Simulation summary

Q: What does PET-OMat-S (machine-learned potential) give for N1 P3 W2 [Cm, monoclinic]?
A: The incompressibility is 172 GPa.

Q: What does WC give for Br1 Cd1 Cs1 I2 [P4/mmm, tetragonal] (remark: doubtful: it includes the strain energy of another functional's geometry)?
A: The excess enthalpy over a mechanical mixture of Pm3̄m CsCdBr₃ and Pm3̄m CsCdI₃ is 6.104 meV atom⁻¹.

Q: What does MACE-MPA-0 (machine-learned potential) give for a (112̄0) slab of ordered AlSb₀.₅P₀.₅ [R3m, rhombohedral] (4.1 Å slab)?
A: The specific surface energy is 0.48 J/m2.

Q: What does PBEsol give for a (112̄0) slab of ordered InAs₀.₆Sb₀.₄ [R3m, rhombohedral] (8.9 Å slab)?
A: The specific surface energy is 0.44 J/m2.